Q: What does r2SCAN+rVV10 give for the reaction O-H* + HfCpCl3 → O-HfCl3* + CpH (HfCpCl3 = trichloro(cyclopentadienyl)hafnium) on amorphous WO3 with 4.1 OH per nm² (a model of tungsten's native oxide) (1.46 nm² cell) (remark: not checked against measurements; one patch of a glass that a learned potential made)?
A: The ΔEr for forming the adsorbed products from the non-interacting reactants is -1.18 eV, the net reaction energy with reactants and products at infinite separation is -0.62 eV and the by-product desorption energy is 0.56 eV.

Q: What does PBEsol on HSE06 geometries give for zirconium substituting for hafnium (Zr_Hf) in monoclinic HfO2 (charge -1, spin 1/2, about C1 symmetry, nucleus: Zr with 7 O at 2.11 to 2.30 Å, part of the defect and with the most spin) (remark: hardly checked against measurements for such a metal; the orbital term is left out, and may be large; the isotropic part lacks core polarization)?
A: The ⁹¹Zr anisotropic hyperfine coupling constant b (A∥ = a + 2b) is -10.4 MHz.

Task: estimate the ωB97M-V/C-PCM//B3LYP-D4 result for the reaction Sn(OH)3-OSn(OH)2CH3 + HF (aqueous Sn–O cleavage, tin-oxo resist cluster model) (3 additional explicit waters, etchant concentration 1 mol/L, via initial coordination of the entering group to the metal) (remark: this method missed its lab check; in ωB97M-V/SMD it lies below a neighboring minimum, so is no barrier from that side; includes the metal's uptake of water; the metal may hold too few waters; forms with a further bridge, which can be much lower, were left out).
Answer: Gibbs free energy change from the isolated reactants to transition state 3 (tin–oxygen bond scission) at 25 °C -47.0 kJ/mol

Task: estimate the r2SCAN with HSE06 band edges result for hydrogen substituting for oxygen (H_O) in orthorhombic ZrHfO4 (space group Cmmm, orthorhombic) (at the 4g position coordinated by 1 Hf and 2 Zr atoms, mean bond length 2.10 Å) (remark: the carriers may be the host's own; a further charge may be stable; this method missed its lab check).
Answer: highest stable charge q 1 e and q_min (lowest stable charge state) 0.00 e

Q: What does r2SCAN-D4//ωB97X-D3(BJ) give for the gas-phase dissociative ionization e⁻ + MoF5(SMe) → MoF5 + SMe⁺ + 2 e⁻ (remark: not checked against measurements)?
A: The minimum energy thermochemically required for the reaction at 0 K is 10.81 eV.

Task: estimate the r2SCAN+rVV10 on rescaled rev-vdW-DF2 geometries result for N migration at Cu(111) (toward the bulk) (2.0 N atoms per nm², from the lowest-energy adsorption site to the lowest-energy subsurface site at depth ≤ 2.15 Å).
Answer: overall activation energy (no ZPE) 0.76 eV

Q: What does harmonic transition-state theory on optB88-vdW//rev-vdW-DF2 give for *CH3C(CH)OH → *CH3C(C)OH + *H over Ir(111) (remark: the same calculation in rev-vdW-DF2 missed its lab check on barriers)?
A: The log₁₀(k_−1/s⁻¹), reverse step, per site with θ = 1 for each reacting adsorbate, T = 300 °C is 6.0.

Task: estimate the HSE06 hybrid DFT result for a-SiO2/a-InGaZnO4 interface with a nearby oxygen vacancy (depth in a-InGaZnO4 = 0.8 Å, relative to interface 1) (remark: one site in one model; shallow levels aren't counted; a lower structure may be missing).
Answer: charge state stable throughout the band gap of amorphous InGaZnO4 2 e

Task: estimate the r2SCAN-D4//ωB97X-D3(BJ) result for the loss of Cl⁻ from TaCl(NH2) on gas-phase electron attachment to leave neutral Ta(NH2) (remark: not checked against measurements; a ground state's spin is unsure).
Answer: minimum energy thermochemically required for the reaction at 0 K 1.54 eV

Q: What does r2SCAN+rVV10//rev-vdW-DF2 give for the loss of one O atom from adsorbed HCOOH to the Rh(111) surface, leaving CHOH* and O*, at a CO precoverage of 9.9 per nm² (1.01 nm² of surface per periodic cell) (remark: the same calculation in rev-vdW-DF2 missed its lab check on clean surfaces' barriers; the barrier may be too high, as the path starts above the reactants' lowest state; the slab's lower magnetic state isn't used; the clean surface's value is doubtful)?
A: The change in apparent activation energy relative to the clean surface, both measured from the gas phase is 0.74 eV.

Task: estimate the rev-vdW-DF2 result for the reaction SiClI3* → SiClI2* + I* on Si-terminated tetragonal MoSi2(112) (remark: this method missed its lab check; an adsorbate has partly split; the saddle is mainly another motion than the bond's breaking; further bonds break past the saddle).
Answer: reaction barrier measured from the adsorbed reactant 0.09 eV

Task: estimate the r2SCAN on r2SCAN+rVV10 geometries result for Sr substituting for Pb at the 180° domain wall on (100) in tetragonal PbTiO3 (a and b constrained to SrTiO3 substrate values, total defect charge q = 0, defect at x, y, z = (0, 0, 0) in the non-polar parent phase cell, one per 65 Å² of wall area) (remark: not checked against measurements).
Answer: binding energy between defect and domain wall, Eb > 0 for attraction 0.126 eV and magnitude of ΔE between the domains on either side of the wall 0.001 eV

Q: What does HSE06 (relaxed in HSE06) give for the N_O defect in amorphous InGaZnO4 (O site with Ga–O = 1.82 Å and In–O = 2.10, 2.11 Å before defect formation) (remark: a learned potential made the glass; not checked against measurements, and a related check on crystals missed; one site in one model)?
A: The trap depth Ec − Et (+/0) is 1.39 eV, the trap depth Ec − Et (0/-) is 0.20 eV, the trap level Et − Ev (+/-) is 1.63 eV, the trap level Et − Ev (+/0) is 1.03 eV and the trap level Et − Ev (0/-) is 2.23 eV.

Q: What does transition-state theory on rev-vdW-DF2//r2SCAN+rVV10 give for the reaction Mo(CO)6 → Mo(CO)5* + CO* at a full inhibitor layer of pyrrole (bound by pyrrole → C4H4N* + ½ H2; 4.7 per nm²) on clean W(110) (surface cell area 1.48 nm², p = 10 Pa) (remark: not checked against measurements; an unconfirmed saddle; the inhibitors move aside, over an unknown barrier; with estimated vibrations)?
A: The Arrhenius activation energy of the reaction from the adsorbed state at 250 °C is 1.66 eV, the log10[k(250 °C)/s⁻¹] for the adsorbed precursor state reacting is -6.0, the log10 of the back-reaction rate constant in s⁻¹ at 250 °C is -3.5 and the log10 of the reaction probability per impingement at T = 250 °C is -18.2.

Q: What does LAK on r2SCAN geometries give for an O atom (bonded to 3 In and 1 Zn; 2.76 Å from the defect) at interstitial H (charge -1; as H on metal; nearest metals In at 1.8 Å, Ga at 2.6 Å, Zn at 2.7 Å, Zn at 2.7 Å and In at 2.7 Å) in amorphous In-Ga-Zn oxide (In:Ga:Zn = 2:1:1) (remark: such values missed their lab check; a learned potential made the glass; usually not the lowest form at this charge; includes a lasting rearrangement of the glass)?
A: The electric quadrupole coupling constant C_Q of the O-17 nucleus is -2.34 MHz.

Task: estimate the rev-vdW-DF2 result for N2 on (010)-oriented NiSi with a mixed Ni/Si terminating layer (crystal axes chosen so that b < a < c) (remark: this method missed its lab check).
Answer: adsorption energy ΔE_ads (exothermic negative) -0.34 eV and ΔE_form (ref. NH3(g) and H2(g)) 1.34 eV

Task: estimate the RPBE//rev-vdW-DF2 result for an adsorbed NO layer on the Si-terminated (210) surface of HfSi (lattice constants b < c < a) (1.07 nm² of surface per periodic cell) (remark: not checked against measurements; at best metastable in rev-vdW-DF2).
Answer: integral adsorption energy per adsorbate at 7.5 nm⁻² (negative if bound) -1.75 eV

Task: estimate the RPBE//r2SCAN+rVV10 result for the reaction C5H14NSi* + H2 → SiMe3(NMe2) + H* at a full inhibitor layer of (dimethylamino)trimethylsilane (bound by SiMe3(NMe2) → SiC5H14N* + ½ H2; 1.9 per nm²) on bare Ru(0001) (1.57 nm² cell) (remark: r2SCAN+rVV10 missed its lab check on layers' densities and losses; a barrierless path may exist; includes a rearrangement of the surface; the adsorbed molecule has a nearly broken bond).
Answer: reaction barrier from the adsorbed state 0.11 eV

Task: estimate the r2SCAN+rVV10 result for a shorted capacitor of polar (Pca21) Hf0.5Zr0.5O2 (001) between Mo(110) electrodes (8 cation planes thick, ordered alloy, bcc Mo strained to fit the film, abrupt single-domain model, polarization counted from cubic fluorite, with Al in place of all the outermost cations and 1/2 O removed for each outermost cation at its top interface, polarized toward the top interface, at the interface that the polarization points away from) (remark: not checked against measurements).
Answer: number of contacts from film Hf to electrode Mo, normalized by interface area 12.6 per nm², shortest Hf(film)–Mo(electrode) distance 2.94 Å and average Hf(film)–Mo(electrode) contact distance 3.40 Å

Task: estimate the CCSD(T)//ωB97X-D3(BJ) result for the gas-phase dissociative ionization e⁻ + SnH(OMe)2 → SnH(OMe) + OCH3⁺ (rearranged) + 2 e⁻ (remark: not checked against measurements).
Answer: minimum energy thermochemically required for the reaction at 0 K 8.94 eV

Q: What does HSE06 on r2SCAN+rVV10 geometries give for La in place of Hf paired with a vacancy of O at the 180° domain wall on (100) in polar orthorhombic (Pca21) HfO2 (with the tetragonal pattern kept and the polar layers in register, charge +1, defect at (0, 0, 0) and (0.25, -0.25, -0.25) of the non-polar parent's cell, 3-fold O site, one defect per 51 Å² of wall, wall moving with oxygen staying in its cation tetrahedron) (remark: not checked against measurements; the wall slides freely from some places; the fixed cell favours places midway through a step; depends on the cell's width; uncorrected for its images' field, which can attract the wall)?
A: The overall energy barrier for the domain wall to pass the defect, easier direction is 0.433 eV and the Ea for domain-wall motion past the defect (overall, hard direction) is 1.181 eV.

Task: estimate the HSE06 on r2SCAN geometries result for an O atom (bonded to 2 In and 2 Zn; 3.11 Å from the defect) at an O vacancy (charge +2; the missing O was bonded to 4 Zn; nearest metals Zn at 1.9 Å, Zn at 2.3 Å, Zn at 2.3 Å, Zn at 2.6 Å and Zn at 3.1 Å) in amorphous In-Zn oxide (In:Zn = 1:5) (remark: such values missed their lab check; a learned potential made the glass; the sign means little, as η is near 1).
Answer: electric quadrupole coupling constant C_Q of the O-17 nucleus -2.98 MHz

Q: What does ωB97X-D3(BJ) give for gaseous V(SH)2⁻ (quintet, anion of: bis(sulfanyl)vanadium)?
A: The ZPVE is 0.448 eV, the harmonic frequency of the softest vibrational mode is 44 cm⁻¹ and the highest harmonic vibrational frequency is 2700 cm⁻¹.

Q: What does PBE0-D3(BJ)//ωB97X-D3(BJ) give for the gas-phase dissociative ionization e⁻ + Hf(NMe2)3(NEtMe) → Hf(NMe2)3 + NEtMe⁺ (rearranged) + 2 e⁻ (remark: not checked against measurements)?
A: The minimum energy thermochemically required for the reaction at 0 K is 9.23 eV.